When Si5C3Ge2 in Imm2 is calculated with DFT (PBE), the volume is 15.0 Å³/atom.

Experimentally, Si0.5Ge0.5 (alloy, amorphous) has an optical gap of 1.45 eV (film, hydrogenated a-Si,Ge:H, about 50 at.% Ge, glow discharge, Tauc plot). We ran HSE06 hybrid DFT on zinc-blende SiGe and found that its calculated band gap is 1.19 eV.